Calculated properties

According to transition-state theory on rev-vdW-DF2//r2SCAN+rVV10, the reaction MoO2Br* + H2 → MoHOBr(OH)* on methylated amorphous SiO2 (a model of SiOCH), with 2.8 Si-CH3 and 1.4 OH per nm², carrying the product of O-H* + MoO2Br2 → O-MoO2Br* + HBr (1.45 nm² cell, gas at 10 Pa) (remark: not checked against measurements; one patch of a glass that a learned potential made; the product can fall back, so it assumes a further step that takes 1 s; the slab may have a lower form; with estimated vibrations) has a lg(r_net / s⁻¹) per site, competing pathways excluded, T = 150 °C of -19.4, a lg(r_net / s⁻¹) per site, competing pathways excluded, T = 250 °C of -17.9, a lg(r_net / s⁻¹) per site, competing pathways excluded, T = 350 °C of -16.9 and a lg(r_net / s⁻¹) per site, competing pathways excluded, T = 450 °C of -16.2.